| compound | symmetry | case | method | result |
|---|---|---|---|---|
| PbBiO3 | Pm-3m | - | DFT-PBEsol | density of states within about 0.4 eV of the Fermi energy 0.148 states/eV per atom; isotropic shear modulus μ (Hill approximation) 48.66 GPa; Young's modulus (Voigt–Reuss–Hill average) 129.3 GPa; second-order elastic constant C11 231.3 GPa; second-order elastic constant C12 72.58 GPa; second-order elastic constant C44 34.69 GPa |
| monoclinic hafnium molybdenum telluride (HfMoTe4) | Pm, no. 6 | - | rVV10 | mean atomic volume 29.1 Å3/atom |
| cubic V6SiAs | Pm-3, no. 200 | uniaxially strained by -1.5% along [001] | SCAN | density of states within about 0.2 eV of the Fermi energy 0.960 states/eV per atom |
| Mo2CoNiP2 | P-62m | -1% biaxial strain in the (0001) plane | DFT-PBE | density of states within about 0.4 eV of the Fermi energy 0.591 states/eV per atom; strain energy 3.592 meV per atom; direction-averaged in-plane stress σip (positive for tension) -4.638 GPa |
| CuInO2 | R3m | - | DFT-r2SCAN | density of states within about 0.2 eV of the Fermi energy 0.350 states/eV per atom; average vF 1.873 10⁵ m/s |
| Li6InAuS4 | R-3 | - | PET-OMAD-S (machine-learned potential) | formation enthalpy -0.86 eV/atom |
| monoclinic In2GeSiO7 | Cm, no. 8 | - | DFT-PBE | mean atomic volume 13.0 Å3/atom |
| rhombohedral zirconium titanium nitride (ZrTiN2) | R-3m, no. 166 | +0.8% isotropic strain within the (0001) plane | PET-MAD-S 1.6 (machine-learned potential) | mean atomic volume 10.9 Å3/atom |